HISS predicts that Ge5Si4C in R3m has a computed band gap of 0.00 eV.

LDA (VWN) predicts that the (001) surface of TaSi in P213 (film thickness 10.0 Å) has a computed band gap of 0.00 eV.

r2SCAN meta-GGA gives CdSnAsSb in I212121 a computed band gap of 0.00 eV.

r2SCAN meta-GGA predicts that the (010) surface of Ta5Rh in Cmmm (film thickness 6.8 Å) has a computed band gap of 0.00 eV.

DFT (PBEsol) gives the (110) surface of AuAgIn in I4mm (film thickness 12.6 Å) a computed band gap of 0.00 eV.

HSE06 hybrid DFT predicts that CaMgGe in P4/nmm has a computed band gap of 0.50 eV.

HSE06 hybrid DFT gives Sr4Pb4S4TeSe3 in R3m a computed band gap of 2.28 eV.

optB88-vdW predicts that an ultrathin sheet of Hf3S2SeTe3 in R3 (2 monolayers) (remark: doubtful: the gap is so narrow that the bands may be crossed or inverted) has a computed band gap of 0.03 eV.